{"compound": "Ge2Sc2Te5", "space_group": "Cm", "method": "DFT (PBE)", "heat of formation [eV atom⁻¹]": -0.7}
{"compound": "Mo6IrCu", "space_group": "No. 123", "system": "neutral antisite Ir on the Mo sublattice (IrMo) (next to 4 Cu and 8 Mo), 32-atom cell", "method": "DFT (PBE)", "average outward displacement of the defect's nearest neighbors [angstrom]": -0.025, "maximum atomic displacement in the host lattice [angstrom]": 0.092}
{"compound": "β-trigermanium tetranitride (0001)", "space_group": "No. 176", "system": "4.7 Å film", "method": "HSE06@PBE", "calculated minimum direct band gap [eV]": 1.279}
{"compound": "Hf5C2N3", "space_group": "No. 12", "system": "substitutional O impurity at the C site (OC), 1 in 6", "method": "r2SCAN meta-GGA", "remark": "doubtful", "substitution energy E_sub [eV]": -3.1}